hybrid DFT (HSE06) run on 4H-SiC (P63mc), B on Si's site next to a vacancy of Si, in its lowest form at each charge (remark: the spin is unsure; the pair may not be bound; its two charges lie on unlike sites or axes; not checked against measurements) finished: Fermi level above E_V at which the stable charge state changes between -2 and -3, for a hydrostatic volume change of -1.5% = 2.722 eV, Fermi level above E_V at which the stable charge state changes between -2 and -3, for a hydrostatic volume change of +1.5% = 2.650 eV, ε(-2/-3) − E_VBM at -2% biaxial (001) strain = 2.606 eV, ε(-2/-3) − E_VBM at +2% biaxial (001) strain = 2.548 eV, (-2/-3) charge transition level above the VBM at -1% strain under uniaxial stress along [100], most favorable defect orientation = 2.621 eV, (-2/-3) charge transition level above the VBM at +1% strain under uniaxial stress along [100], most favorable defect orientation = 2.641 eV
hybrid DFT (HSE06) run on theta-alumina, Ga–vacancy complex (Ga_{Al}–Va_{O}), lowest-energy configuration for each charge state (remark: the supercell may bias an open shell's anisotropy; not checked against measurements) finished: Fermi level above E_V at which the stable charge state changes between 0 and -1, for a hydrostatic volume change of -1.5% = 6.389 eV, Fermi level above E_V at which the stable charge state changes between 0 and -1, for a hydrostatic volume change of +1.5% = 6.281 eV, ε(0/-1) − E_VBM at -2% biaxial (001) strain = 6.404 eV, (0/-1) charge transition level above the VBM at -1% strain under uniaxial stress along [100] = 6.324 eV, (0/-1) charge transition level above the VBM at +1% strain under uniaxial stress along [100] = 6.349 eV